Calculated properties

* CaCoAuSiGe [Imm2], 1/1 SL: PBEsol average distance from Ge to its 5 nearest neighbors 2.486 Å
* Ba2Ga6SiGe [Amm2], 1 + 1 superlattice: r2SCAN average distance from Ge to its 5 nearest neighbors 2.670 Å
* Y$_{2}$Co$_{4}$SiGe [Amm2], 1/1 SL: PBEsol average distance from Ge to its 5 nearest neighbors 2.333 Å
* ZrRu$_{2}$SiGe [Pmmn], 2/2 SL: r2SCAN average distance from Ge to its 5 nearest neighbors 2.397 Å
* BaSrNi2Zn2Si2Ge2 [P2], 2 + 2 superlattice: r2SCAN average distance from Ge to its 5 nearest neighbors 2.554 Å, average distance from Si to its 5 nearest neighbors 2.474 Å